At the r2SCAN level, Ti₂O₃ [Immm] shows a calculated density of 4.53 g/cm^3 and an E_hull (compound itself excluded from the hull) of -21 meV per atom. Measurements on Ti2O3 (R-3c) find a density of 4.585 g/cm³ (X-ray density). According to r2SCAN, TiSnSi [Fdd2] has a calculated density of 6.17 g/cm^3, an E_hull (compound itself excluded from the hull) of 303 meV per atom, an atomisation energy per atom of 4.43 eV atom⁻¹ and a density of states at the Fermi level of 0.35 per eV per atom. At the r2SCAN level, HfMnNiZn₂Ge₄ [Cmcm] shows a calculated density of 8.47 g/cm^3, an E_hull (compound itself excluded from the hull) of 81 meV per atom, an atomisation energy per atom of 3.87 eV atom⁻¹ and a density of states at the Fermi level of 0.29 per eV per atom. According to r2SCAN, Hf₃WN₆ [Cmc2₁] (without spin polarization) has a calculated density of 10.93 g/cm^3 and an atomisation energy per atom of 7.01 eV atom⁻¹. According to r2SCAN+rVV10, tungstenite (WS₂) [P6₃/mmc] has a calculated density of 7.58 g/cm^3, an E_hull (compound itself excluded from the hull) of -916 meV per atom and an atomisation energy per atom of 5.77 eV atom⁻¹. In experiments on it, the density is 7.51 g/cm³ and the cohesive energy is 5.78 eV per atom. At the r2SCAN level, CaZnZrS₄ [P4₁22] shows a calculated density of 3.45 g/cm^3, an E_hull (compound itself excluded from the hull) of 74 meV per atom and an atomisation energy per atom of 4.68 eV atom⁻¹. At the r2SCAN level, Ta2O2N [P-3] shows a calculated density of 11.64 g/cm^3, an E_hull (compound itself excluded from the hull) of 112 meV per atom, an atomisation energy per atom of 7.45 eV atom⁻¹ and a density of states at the Fermi level of 0.09 per eV per atom. According to r2SCAN, LiCa2Mn2P3 [P63/mmc] has a calculated density of 3.07 g/cm^3, an E_hull (compound itself excluded from the hull) of 78 meV per atom and an atomisation energy per atom of 3.79 eV atom⁻¹. According to r2SCAN, InRuO₃ [P6₃22] has a calculated density of 7.30 g/cm^3, an E_hull (compound itself excluded from the hull) of 188 meV per atom, an atomisation energy per atom of 4.72 eV atom⁻¹ and a density of states at the Fermi level of 0.40 per eV per atom. According to r2SCAN, Sr₅GeAs₂ [Pnma] has a calculated density of 3.99 g/cm^3, an E_hull (compound itself excluded from the hull) of 13 meV per atom and an atomisation energy per atom of 3.40 eV atom⁻¹. At the r2SCAN level, TiTa₃N₆ [C2/m] shows a calculated density of 9.22 g/cm^3, an E_hull (compound itself excluded from the hull) of 43 meV per atom, an atomisation energy per atom of 7.09 eV atom⁻¹ and a density of states at the Fermi level of 0.09 per eV per atom. According to r2SCAN+rVV10, MnWSiS₆ [Pc] has a calculated density of 3.90 g/cm^3, an E_hull (compound itself excluded from the hull) of 26 meV per atom and an atomisation energy per atom of 4.70 eV atom⁻¹. At the r2SCAN+rVV10 level, Cs10CrAs14O4I2 [P1] shows a calculated density of 4.10 g/cm^3, an E_hull (compound itself excluded from the hull) of 48 meV per atom and an atomisation energy per atom of 3.23 eV atom⁻¹. At the r2SCAN+rVV10 level, NiCoMoS4 [P3m1] shows a calculated density of 5.28 g/cm^3, an E_hull (compound itself excluded from the hull) of 109 meV per atom, an atomisation energy per atom of 4.64 eV atom⁻¹ and a density of states at the Fermi level of 0.19 per eV per atom. According to r2SCAN, GeNbO₄ [P1] has a calculated density of 4.42 g/cm^3, an E_hull (compound itself excluded from the hull) of 96 meV per atom and an atomisation energy per atom of 5.88 eV atom⁻¹. According to r2SCAN, Hf2C [P42/mnm] has a calculated density of 12.50 g/cm^3, an atomisation energy per atom of 7.48 eV atom⁻¹ and a density of states at the Fermi level of 0.505 per eV per atom.